Calculated properties

Compound & System & Theory & Remark & Quadrupole coupling C_Q of ¹⁷O [MHz] & Field-gradient asymmetry η \\
\hline
amorphous InGaZnO4 (cooled at 3 K/ps) & O atom (bonded to 4 In and 1 Zn; 2.56 Å from the defect) at an O vacancy holding one H (charge +1; as H on metal; the missing O was bonded to 2 In and 1 Ga; nearest metals Ga at 1.8 Å, In at 2.0 Å, In at 2.4 Å, Zn at 3.2 Å and Zn at 3.3 Å) & DFT (r2SCAN) & such values missed their lab check; a learned potential made the glass & -1.03 & 0.62 \\